Formula	Space group	Method	Result
SnSeS	Imma	GGA-PBE	average nearest-neighbor distance around Se (CN = 3) 2.736 Å
Mo4S3Se5	Pm	rev-vdW-DF2	average nearest-neighbor distance around Se (CN = 3) 2.536 Å
Zr4Se5S3	P1	r²SCAN	average nearest-neighbor distance around Se (CN = 3) 2.708 Å
Sb4Se3SI4	Pm	PBE+D3(BJ)	average nearest-neighbor distance around Se (CN = 3) 2.747 Å; average nearest-neighbor distance around S (CN = 3) 2.637 Å
Sn4S6TeSe	Cm, no. 8	GGA-PBE	average nearest-neighbor distance around Se (CN = 3) 2.726 Å; average nearest-neighbor distance around Te (CN = 3) 2.910 Å
NbW3Se4Te4	Pm, no. 6	PBE+D3(BJ)	average nearest-neighbor distance around Se (CN = 3) 2.554 Å
Bi3SbSe3Te3	Cm, no. 8	PBE+D3(BJ)	average nearest-neighbor distance around Se (CN = 3) 2.870 Å
Hf4S4TeSe3	Cm, no. 8	PBE+D3(BJ)	average nearest-neighbor distance around Se (CN = 3) 2.674 Å; average nearest-neighbor distance around Te (CN = 3) 2.868 Å
Bi2Sb2S3TeSe2	Pm	PBE+D3(BJ)	average nearest-neighbor distance around Se (CN = 3) 2.932 Å; average nearest-neighbor distance around Te (CN = 3) 3.083 Å
HfSnSe2S2	P1, no. 1	GGA-PBEsol	average nearest-neighbor distance around Se (CN = 3) 2.695 Å
Ge4STeSe2	Pm, no. 6	rVV10	average nearest-neighbor distance around Se (CN = 3) 2.637 Å; average nearest-neighbor distance around Te (CN = 3) 2.809 Å
In16Se11S	Pm, no. 6	LDA	average nearest-neighbor distance around Se (CN = 3) 2.708 Å; average nearest-neighbor distance around S (CN = 3) 2.622 Å
Bi4TeSe2	C2/m, no. 12	PBE+D3(BJ)	average nearest-neighbor distance around Se (CN = 3) 2.911 Å
Ge2SSe	P2_1/m, no. 11	rVV10	average nearest-neighbor distance around Se (CN = 3) 2.617 Å
Cs2Hg2Sb2SeS5	Cm, no. 8	LDA	average nearest-neighbor distance around Se (CN = 3) 2.681 Å; average nearest-neighbor distance around S (CN = 3) 2.659 Å
Mo3ReS5TeSe2	Pm	rev-vdW-DF2	average nearest-neighbor distance around Se (CN = 3) 2.535 Å; average nearest-neighbor distance around Te (CN = 3) 2.718 Å
W3MoS5Se3	Pm, no. 6	rev-vdW-DF2	average nearest-neighbor distance around Se (CN = 3) 2.541 Å